Calculated properties

According to PBEsol, SrTiAs2O8 (C2/c) has a calculated energy band gap of 2.55 eV. According to r2SCAN, CaTaNO2 (I4/mcm, No. 140) has an a-axis length of 5.469 Å, a c lattice constant of 8.162 Å, a crystallographic density Dx of 7.265 g/cm³ and a nearest-neighbor distance averaged over all atoms of 2.108 Å. At the SevenNet-0 (machine-learned potential) level, TaCu3 (P6_3/mmc, No. 194) shows an elastic modulus C11 of 154.8 GPa, an elastic modulus C12 of 177.9 GPa, an elastic modulus C13 of 135.7 GPa, an elastic modulus C33 of 250.6 GPa and an elastic modulus C44 of 20.95 GPa. At the PET-OMat-S (machine-learned potential) level, Sc2MoO6 (I-42m) shows a Voigt–Reuss–Hill shear modulus of 53.72 GPa, a Young's modulus E in the Hill approximation of 143.1 GPa, an elastic modulus C11 of 185.3 GPa, an elastic modulus C12 of 136.3 GPa, an elastic modulus C13 of 99.45 GPa and an elastic modulus C33 of 240.3 GPa. At the r2SCAN level, Sr3Zr2Se7 (I4/mmm, No. 139) shows a formation energy from the elements of -1.82 eV/atom. According to PBEsol, Co5Cu3 (R-3m, No. 166) has a formation energy from the elements of 0.15 eV/atom. At the r2SCAN level, CuSn2Te3 (Immm) (on the lattice of AgSn2Te3) shows a nearest-neighbor distance averaged over all atoms of 3.000 Å and an average distance from the Cu site to its 6 nearest neighbors of 2.968 Å. At the AM05 level, Hf3Si3N8 (R3) shows a harmonic mean of the directional hole effective masses of 1.529 m₀. According to MACE-MPA-0 (machine-learned potential), Sc4TeSe5 (C2, No. 5) has a formation energy from the elements of -1.58 eV/atom. At the r2SCAN level, Sr2Ca3Ni2 (C2/m, No. 12) shows a calculated energy band gap of 0.00 eV. According to r2SCAN, Mg2Al2ZnS6 (C2/m, No. 12) has a formation energy from the elements of -1.28 eV/atom. At the r2SCAN level, Co2NiAl4 (R-3m, No. 166) shows an a-axis length of 4.004 Å, a c lattice constant of 19.22 Å, a crystallographic density Dx of 5.311 g/cm³ and a nearest-neighbor distance averaged over all atoms of 2.404 Å. According to PBEsol, WRh2Al (P4/mmm) has an elastic modulus C13 of 187.8 GPa, an elastic modulus C33 of 370.5 GPa, an elastic modulus C44 of 175.5 GPa, a polycrystalline Poisson's ratio ν (Hill average) of 0.263, a polycrystalline longitudinal elastic wave velocity vl of 6.029 km/s and a speed of sound (shear waves, polycrystal) of 3.418 km/s. At the r2SCAN+SOC level, LiEuBi (P6_3/mmc, No. 194) (lattice fixed to that of LiBaBi) shows a net magnetic moment μ of 2.33 μB per atom. According to r2SCAN, Ag5HCl4 (I4/mmm) has a softest optical mode frequency at q = 0 (negative if unstable) of -329.1 cm^-1. According to PBEsol, Ti2GaSi (P6_3/mmc, No. 194) has a calculated energy band gap of 0.00 eV. At the LDA level, rock-salt NpP shows a net magnetic moment μ of 1.73 μB per atom. According to MACE-MPA-0 (machine-learned potential), VMoPt4 (Pmmm, No. 47) has a Voigt–Reuss–Hill shear modulus of 123.2 GPa, a Young's modulus E in the Hill approximation of 321.2 GPa, a polycrystalline Poisson's ratio ν (Hill average) of 0.304, a polycrystalline longitudinal elastic wave velocity vl of 5.067 km/s, a speed of sound (shear waves, polycrystal) of 2.689 km/s and a Debye temperature from elastic constants of 362.2 K. According to AM05+U, half-Heusler LuNiSb (F-43m, No. 216) has a bulk modulus K of 107 GPa. According to r2SCAN, Os2Sb2TeS (P-1, No. 2) (uniaxially strained by -2.4% along [010]) has an electron band mass of 0.52 m₀. At the PET-OMAD-S (machine-learned potential) level, Ba4Mg3Li (P4/mmm, No. 123) shows a bulk modulus K of 14 GPa. According to rev-vdW-DF2, V3Se4Te2 (P3m1) (spins alternating (11-20) planes) has a nearest-neighbor distance averaged over all atoms of 2.557 Å. According to r2SCAN+rVV10, CoSc2O (R-3m, No. 166) (uniaxially strained by -3% along [0001]) has a cell volume per atom of 13.2 Å³ per atom. According to r2SCAN, CuAl2S3I (Cm, No. 8) (uniaxially strained by +1.5% along [100]) has a calculated minimum direct energy gap of 2.012 eV. At the PET-MAD-S 1.6 (machine-learned potential) level, Al3Te2Se2 (C2/m, No. 12) (ε_biax = +0.75% in the (100) plane) shows a cell volume per atom of 23.8 Å³ per atom. At the r2SCAN level, HfCu6Sb (P4/mmm, No. 123) (lattice fixed to that of HfNi6Sb) shows a nearest-neighbor distance averaged over all atoms of 2.606 Å and an average distance from the Cu site to its 12 nearest neighbors of 2.610 Å. According to HSE06, In3GaAl2As6 (Cm) (+2.4% biaxial strain in the (001) plane) has a cell volume per atom of 26.2 Å³ per atom. At the SevenNet-l3i5 (machine-learned potential) level, Cd3Mg2Te5 (R3m) shows a formation energy from the elements of -0.64 eV/atom. According to PBEsol, CdSnBr6 (P-3, No. 147) has a formation energy from the elements of -0.82 eV/atom. According to HSE06, Zn4SSe3 (Pmm2, No. 25) has a speed of sound (shear waves, polycrystal) of 2.484 km/s and a Debye temperature from elastic constants of 293.2 K. According to rVV10, C2H4Sb4 (P21/c) (-1% biaxial strain in the (010) plane) has a cell volume per atom of 18.3 Å³ per atom. According to PBEsol, YCu2GeP (I4mm) has an a-axis length of 3.921 Å, a c lattice constant of 10.11 Å, a crystallographic density Dx of 6.828 g/cm³ and a nearest-neighbor distance averaged over all atoms of 2.484 Å.